We ran HISS on palladium on the silicon site (Pd_Si) in alpha-quartz SiO₂ [P3₂21, No. 154] (net spin moment: 2 μB for charge 0, 1 μB for charge -1, metastable defect configuration for charge -1) (remark: the spin is unsure; a lower state was found; such values missed their lab check) and found that its photon energy of vertical emission on electron capture at charge 0, if radiative is 4.47 eV, its vertical excitation energy from the defect level to the CBM, initial charge state -1 is 6.86 eV, its vertical emission energy for radiative capture of a hole by the defect in charge state -1 is 2.12 eV and its E_abs for hole photoemission to the valence band from q = 0 (vertical) is 4.50 eV. We ran r²SCAN with semicore states on an O atom (bonded to 2 In and 2 Zn at 2.02 to 2.12 Å) in low-density non-crystalline InGaZnO₄ (mass density 5.24 g/cm³) (defect-free, melt-quenched sample 7) (remark: such values missed their lab check; a learned potential made the glass) and found that its ¹⁷O C_Q is 1.68 MHz.